CaSc₂Se₄ (space group No. 97)
functional: HLE17
computed smallest valence-to-conduction band gap at the same k-point: 1.547 eV

MgCu2SiS4 (space group I-42m), +1.5% biaxial strain in the (001) plane
functional: hybrid DFT (HSE06)
computed smallest valence-to-conduction band gap at the same k-point: 2.901 eV
lab value: unstrained MgCu2SiS4 (orthorhombic, Pmn21): band gap 3.2 eV

MgSnP2 (space group I-42d)
functional: hybrid DFT (HSE06)
computed smallest valence-to-conduction band gap at the same k-point: 2.104 eV

Sn₂PtS₄Se₂ (space group No. 12)
functional: evGW@r2SCAN
computed smallest valence-to-conduction band gap at the same k-point: 2.235 eV

zinc-blende GaN (space group F-43m), +3.6% shear strain between [110] and [001]
functional: DD-r2SCANH
computed smallest valence-to-conduction band gap at the same k-point: 3.189 eV
lab value: unstrained GaN (zinc blende, F-43m): band gap 3.28 eV (direct)

RaCaSe₂ (space group No. 166), in the unit cell of RaPbSe₂
functional: hybrid DFT (HSE06)
computed smallest valence-to-conduction band gap at the same k-point: 3.169 eV

ferroelectric LiTaO₃ (space group No. 161), +0.8% (101̄0) biaxial strain
functional: SCAN0
computed smallest valence-to-conduction band gap at the same k-point: 6.362 eV
lab value: unstrained LiTaO3 (R3c): smallest direct gap 4.9 eV (298 K)

RbMgP (space group No. 129)
functional: DFT-PBEsol
computed smallest valence-to-conduction band gap at the same k-point: 1.647 eV